DFT results

## α-Al₂O₃, complex formed by a nitrogen substitutional on oxygen and a hafnium substitutional on aluminum, charge 0, atom: Al with 1 N at 1.84 Å and 5 O at 1.87 to 2.01 Å, 1.8 Å from the defect
PBEsol ΔSCF on r²SCAN geometries results
remark: such values missed their lab check, which had only other elements
Al 2p XPS chemical shift relative to the defect-free host: -0.58 eV

## all-amorphous Al₂O₃-on-In₃GaZn₂O₈ stack, Al atom (bonded to 3 O at 1.71 to 1.78 Å and 1 N at 1.89 Å; bonded to the added N; 0.5 Å into the amorphous Al2O3 from the interface) at an O vacancy with added N (charge +1; 0.1 Å into the amorphous In3GaZn2O8 from the interface) in a stack
r²SCAN ΔSCF on HSE06 geometries results
remark: atoms' shifts narrowly missed their lab check; one small model of the interface; the frozen core made Al's shifts 12% off in test molecules
Al 2p BE shift vs. the same atom without the defect: 0.56 eV